DFT results

According to PBEsol, in-plane N diffusion in the Σ5 (210)/[001] symmetric tilt GB of BCC Mo (remark: the same calculation in r2SCAN missed its lab check) has a segregation energy from its most stable site in bulk Mo (negative if bound) of -2.22 eV.